Computed values

[LAK on r²SCAN geometries] amorphous InGaZnO4 cooled from the melt at 3 K/ps, O atom (bonded to 1 In and 2 Ga; 2.91 Å from the defect) at interstitial H (charge -1; as H on metal; nearest metals Zn at 1.6 Å, Zn at 1.8 Å, Ga at 2.8 Å, Ga at 3.0 Å and In at 3.1 Å) (remark: such values missed their lab check; a learned potential made the glass; usually not the lowest form at this charge): ¹⁷O quadrupolar coupling constant C_Q = 3.73 MHz